DFT results

Formula, Space group, Theory, Shear modulus [GPa], Elastic modulus [GPa]
Th2Cu2Sn, P4/mbm, r2SCAN+rVV10, 32, 86